Calculated properties

Q: What does DFT-HSE06 give for BaAl2Ga2 (I4/mmm, no. 139) (on the lattice of BaAl2Sn2) (remark: doubtful: it relaxed to a cell whose proportions differ from the given one's by over 8%)?
A: The theoretical band-gap energy is 0.0 eV.

Q: What does DFT-r2SCAN give for GaAlAsSb (R3m, no. 160) (+3% shear strain between [11-20] and [0001])?
A: The lowest ω_opt(Γ) (< 0 if imaginary) is 41.92 cm-1.

Q: What does DFT-HSE06 give for MgHfIr2 (Fm-3m) (on the lattice of MgTiIr2)?
A: The theoretical band-gap energy is 0.0 eV.

Q: What does DFT-PBEsol give for YGa6AlN8 (P-42m, no. 111)?
A: The elastic stiffness constant C13 is 142.2 GPa, the elastic stiffness constant C33 is 238.6 GPa, the elastic stiffness constant C44 is 94.04 GPa, the ν_VRH is 0.311, the aggregate compressional wave velocity VP is 7.007 km/s and the isotropic aggregate VS is 3.669 km/s.

Q: What does DFT-PBEsol give for BiSbO3 (Pna21, no. 33) (-3% uniaxial strain along [100])?
A: The strain-induced change in total energy is 2.745 meV per atom and the longitudinal stress in uniaxial tension (+) or compression (−) is -1.678 GPa.

Task: estimate the rVV10 result for La2GaSbTe6 (Cm, no. 8).
Answer: formation energy from the elements -0.8 eV per atom

Q: What does DFT-r2SCAN give for TiZn2Ge (C2/m, no. 12)?
A: The DOS near EF (about ±0.4 eV) is 0.338 states/eV per atom and the largest normal-mode wavenumber at the simulation cell's Brillouin-zone center is 290.2 cm-1.

Task: estimate the DFT-PBEsol result for Pb2SnSe2Te (P-3m1, no. 164) (+3% biaxial strain in the (10-10) plane).
Answer: strain-induced change in total energy 12.62 meV per atom and average in-plane stress (tensile positive) 2.237 GPa

Q: What does r²SCAN+D3(BJ) give for MoVS2Se2 (P3m1) (at 3 GPa)?
A: The cell length a is 3.209 Å, the lattice parameter c is 12.05 Å, the D_calc is 5.700 g/cm³, the average nearest-neighbor distance is 2.407 Å, the d_min(Se–first shell) is 2.469 Å and the distance from selenium to the furthest atom in its first coordination sphere is 2.509 Å.

Q: What does M06-SX give for NaZnSeH (R-3m, no. 166) (+1.5% biaxial strain in the (11-20) plane)?
A: The theoretical minimum direct energy gap is 3.637 eV.

Task: estimate the DFT-r2SCAN result for HfZr3Nb2N6 (P-6m2, no. 187).
Answer: basal-plane resistivity due to electron-phonon scattering at 300 K 87.65 uOhm cm, phonon-limited resistivity along the c axis at 300 K 31.53 uOhm cm, electron-phonon interaction constant lambda 0.562 and electronic mean free path at T = 300 K 3.408 nm

Task: estimate the PET-OMat-S (machine-learned potential) result for InAl2P2Sb (I-4m2).
Answer: Voigt–Reuss–Hill shear modulus 33.03 GPa, polycrystalline Young's modulus (Hill) 83.90 GPa, elastic stiffness constant C11 113.0 GPa, elastic stiffness constant C12 23.69 GPa, elastic stiffness constant C13 45.78 GPa and elastic stiffness constant C33 90.58 GPa

Task: estimate the DD-RSH-CAM result for K2SeS (P63mc, no. 186).
Answer: theoretical band-gap energy 3.6 eV

Q: What does DFT-r2SCAN give for TaNb5Ru2 (I4/mmm, no. 139) (remark: without LO-TO splitting)?
A: The highest optical phonon frequency at Γ is 245 cm-1.

Task: estimate the DFT-r2SCAN result for BaCaAg2P2 (P-3m1).
Answer: lowest ω_opt(Γ) (< 0 if imaginary) 76.91 cm-1, κl,avg (300 K) 2.743 W m⁻¹ K⁻¹, phonon thermal conductivity κph in the plane normal to c at 300 K 3.144 W m⁻¹ K⁻¹, κL along the c axis at 300 K 1.941 W m⁻¹ K⁻¹ and Tr(κL)/3 at 300 K with zero isotopic mass variance 2.760 W m⁻¹ K⁻¹

Task: estimate the DD-RSH-CAM result for IBr3 (P-1, no. 2) (at 1 GPa).
Answer: theoretical band-gap energy 2.4 eV

Q: What does SOGGA give for Cd2Hg4STe5 (P3m1, no. 156)?
A: The atomic volume is 32 Å3/atom.

Q: What does evGW@r²SCAN give for ScAlN2 (P2/m, no. 10)?
A: The theoretical band-gap energy is 2.4 eV.

Q: What does PET-OMat-S (machine-learned potential) give for IrPd (P4/mmm, no. 123)?
A: The lowest ω_opt(Γ) (< 0 if imaginary) is 153.8 cm-1.

Task: estimate the PET-OMat-S (machine-learned potential) result for Sr2OTe (P4/nmm, no. 129).
Answer: atomic volume 28 Å3/atom

Q: What does r²SCAN+SOC give for LaCu4In2 (I4/mmm, no. 139)?
A: The formation energy from the elements is -0.2 eV per atom.

Q: What does DFT-PBEsol give for Rb2LiInF6 (Fm-3m, no. 225) (remark: without LO-TO splitting)?
A: The highest optical phonon frequency at Γ is 484 cm-1.

Task: estimate the DFT (LDA) result for Ge2P3N (P21).
Answer: theoretical band-gap energy 0.0 eV

Q: What does HISS give for Si2Al3 (R-3m, no. 166) (on the lattice of Ga2Al3)?
A: The DOS near EF (about ±0.2 eV) is 0.334 states/eV per atom.

Q: What does DFT (LDA) give for BaAu2SiSe4 (I222, no. 23) (remark: doubtful: it relaxed to a cell whose proportions differ from the given one's by over 8%)?
A: The formation energy from the elements is -0.7 eV per atom.

Task: estimate the HSE12s result for B4P3Sb (P3m1) (+1% uniaxial strain along [1-100]).
Answer: atomic volume 13 Å3/atom

Q: What does DFT-PBEsol give for CoAlGe (P4/nmm)?
A: The atomic volume is 14 Å3/atom.

Q: What does DFT-r2SCAN give for Ca3Mg2Cu2As4 (P-3m1, no. 164) (remark: without LO-TO splitting)?
A: The highest optical phonon frequency at Γ is 306 cm-1.

Q: What does MACE-MPA-0 (machine-learned potential) give for Sr4PtPd (P-1)?
A: The atomic volume is 40 Å3/atom.

Q: What does DFT-PBEsol give for Ta3W6Nb2Mo (Immm, no. 71)?
A: The DOS near EF (about ±0.4 eV) is 0.583 states/eV per atom, the Voigt–Reuss–Hill shear modulus is 104.1 GPa, the polycrystalline Young's modulus (Hill) is 276.3 GPa, the largest normal-mode wavenumber at the simulation cell's Brillouin-zone center is 260.3 cm-1, the energy relative to the composition-weighted average of TaW2Mo and TaW2Nb in their Immm forms is -5.573 meV per atom and the ν_VRH is 0.327.

Task: estimate the r²SCAN+D4 result for Al2TeSBr2 (P-1, no. 2).
Answer: hole effective mass (harmonic mean over directions) 1.212 m_0

Task: estimate the r²SCAN+rVV10 result for CoBr3 (cobalt tribromide) (C2/m, no. 12) (remark: without LO-TO splitting).
Answer: highest optical phonon frequency at Γ 303 cm-1